DFT results

| compound | symmetry | case | theory | remark | result | experimental value |
|---|---|---|---|---|---|---|
| Li6AgAuO2 | P-6m2 | - | r2SCAN50 | - | cell volume per atom 15.6 A^3/atom | - |
| Sc4BiSb3Te4 | I4mm, tetragonal | same cell size and shape as Sc4BiSb3Se4 | GGA-PBEsol | without LO-TO splitting | ω_max(Γ) 287 cm-1 | - |
| NbWV2Si4 | Pmm2, orthorhombic | - | PET-MAD-S 1.6 (machine-learned potential) | doubtful: it relaxed to a cell whose proportions differ from the given one's by over 8% | formation energy -0.21 eV/atom | - |
| MoCo | P4/mmm | on the lattice of MoIr | HSE06 hybrid DFT | - | calculated Eg 0.00 eV | - |
| Au2HgSnTe4 | I-42m, tetragonal | - | GGA-PBEsol | - | C33 59.48 GPa; C44 20.59 GPa; isotropic Poisson ratio (VRH) 0.375; polycrystalline P-wave velocity 2.977 km s⁻¹; polycrystalline shear wave velocity 1.331 km s⁻¹; elastic-constant Debye temperature TD 140.0 K | - |
| LaGdCo6B4 | P6/mmm, hexagonal | - | GGA-PBEsol | - | C13 168.3 GPa; C33 296.7 GPa; C44 122.5 GPa; highest Gamma-point phonon wavenumber of the calculated cell 638.6 cm-1; maximum spin magnetic moment on a single atom 6.931 μ_B; energy of mixing ΔE_mix (reference states: GdCo3B2 and LaCo3B2, both in space group P6/mmm) 5.840 meV atom⁻¹ | - |
| ordered Al0.5Ga0.5VO4 | Cm, monoclinic | - | HSE12 | - | polycrystalline shear wave velocity 4.235 km s⁻¹; elastic-constant Debye temperature TD 635.3 K | - |
| zinc-blende indium monoantimonide | F-43m, cubic | +3.6% [110] uniaxial strain, lateral dimensions fixed | SCAN | - | energy relative to the unstrained structure 8.978 meV atom⁻¹; uniaxial stress (tension positive) 2.436 GPa | - |
| Sn2GeC5 | Pm, monoclinic | - | GGA-PBEsol | - | min. optical phonon freq. at Γ (imag. as negative) 46.60 cm-1 | - |
| CsNa2RhCl6 | R-3, rhombohedral | under 8 GPa | r2SCAN meta-GGA | - | a 6.162 Å; lattice parameter c 20.20 Å; D_calc 3.708 g/cm3; average distance from each atom to its closest neighbor 2.448 Å; smallest first-neighbour distance of rhodium 2.320 Å; d_max from Rh to its first coordination shell 2.320 Å | - |
| LiVTe2 | P6_3/mmc, hexagonal | (0001) biaxial strain, ε = +2% | MS2 | - | calculated Eg 0.23 eV | - |
| ErAu5 | F-43m, cubic | - | MS1 | - | net spin moment 0.46 μ_B/atom | - |
| KIrSe2 | R3m | - | r2SCAN meta-GGA | - | calculated smallest valence-to-conduction band gap at the same k-point 1.352 eV | - |
| MgCu2In | Fm-3m, cubic | - | r2SCAN meta-GGA | - | compression modulus 94 GPa | - |
| Y2ZrCu3 | P-3m1, trigonal | - | r2SCAN meta-GGA | - | D_calc 6.521 g/cm3; average distance from each atom to its closest neighbor 2.837 Å; a 4.780 Å; lattice parameter c 5.915 Å; mean radius of the first coordination shell around the copper site 3.077 Å | - |
| ordered Ge0.2Si0.8C | I-4, tetragonal | - | PET-OMAD-S (machine-learned potential) | - | C44 212.9 GPa; isotropic Poisson ratio (VRH) 0.183; empirical-model Hv 25.02 GPa; polycrystalline P-wave velocity 10.56 km s⁻¹; polycrystalline shear wave velocity 6.581 km s⁻¹; elastic-constant Debye temperature TD 981.8 K | - |
| CsCdTlCl6 | P312 | +1.5% biaxial strain in the (0001) plane | r2SCAN+rVV10 | - | calculated smallest valence-to-conduction band gap at the same k-point 2.866 eV | - |
| TiTaW2 | Pmmm, orthorhombic | - | GGA-PBEsol | - | intrinsic resistivity at 300 K 14.6 μΩ·cm | - |
| Ta2CrMn2Co | C2/m, monoclinic | - | vdW-DF2 | - | density of states N(E) averaged over approximately EF ± 0.4 eV 1.370 states/eV per atom; energy of mixing ΔE_mix (reference states: Ta2CrMn3 and Ta2CrCo3, both in space group R-3m) -9.125 meV atom⁻¹ | - |
| LiScAgAl | F-43m | - | DFT-LDA | without LO-TO splitting | ω_max(Γ) 382 cm-1 | - |
| SrCaMgS3 | C2/c, monoclinic | - | GGA-PBEsol | - | reciprocal of the direction-averaged inverse hole effective mass 0.507 mₑ; modulus of rigidity (Hill average) 37.93 GPa; E_VRH 94.28 GPa; isotropic Poisson ratio (VRH) 0.243; polycrystalline P-wave velocity 6.005 km s⁻¹ | - |
| ordered Zr0.5Ti0.5B2 | Immm, orthorhombic | - | GGA-PBEsol | - | density of states N(E) averaged over approximately EF ± 0.2 eV 0.117 states/eV per atom; intraband plasma frequency ωp (isotropic average) 4.008 eV; direction-averaged ρλ 22.62 10⁻¹⁶ Ω m² | - |
| Zr4C2AsSe | P-6m2, hexagonal | - | PET-MAD-S 1.6 (machine-learned potential) | - | compression modulus 147 GPa | - |
| NiAs-type magnesium selenide | - | (0001) biaxial strain, ε = -0.75% | HSE06 hybrid DFT | - | calculated smallest valence-to-conduction band gap at the same k-point 3.486 eV; energy relative to the unstrained structure 1.093 meV atom⁻¹; ⟨σ∥⟩ (tension positive) -1.200 GPa | unstrained MgSe (zinc blende, F-43m): band gap = 4.05 eV (300 K) |
| Mo3SnS7Te | P3m1, trigonal | - | HSE06+D3(BJ) | without LO-TO splitting | ω_max(Γ) 480 cm-1 | - |
| La2Ni3P4 | P-4m2 | - | GGA-PBEsol | - | cell volume per atom 16.2 A^3/atom | - |
| Mg3Cu4S5Se2 | R3m, rhombohedral | - | GGA-PBEsol | - | density of states N(E) averaged over approximately EF ± 0.4 eV 0.686 states/eV per atom | - |
| Cd3SbBr2Cl | Pm | - | MACE-MPA-0 (machine-learned potential) | - | compression modulus 13 GPa | - |
| In3AlAs4 | Pm | - | BEEF-vdW | - | calculated Eg 0.00 eV | - |
| Sc2CSb | P6_3/mmc, hexagonal | - | r2SCAN meta-GGA | - | D_calc 5.158 g/cm3; average distance from each atom to its closest neighbor 2.500 Å; a 3.420 Å; lattice parameter c 14.22 Å; mean distance d_avg of the 3 nearest atoms from the Sc site 2.308 Å | - |
| D019 WCo3 | - | (10-10) biaxial strain, ε = -1.5% | CHGNet 0.3.0 (machine-learned potential) | - | min. optical phonon freq. at Γ (imag. as negative) 79.22 cm-1 | - |
| La2Al2O2Se3S | Pmc2_1, orthorhombic | - | optB88-vdW | doubtful: it includes the strain energy of another functional's geometry | formation energy -2.38 eV/atom | - |